First-principles data

## hexagonal NaBaP [P6_3/mmc], type: half-Heusler
the RPA on a second structure type (on r2SCAN's orbitals) results
relative total energy of the half-Heusler polymorph in the random-phase approximation: -5 meV/atom
abs(E_RPA − E_RPA(half-Heusler)): 5 meV/atom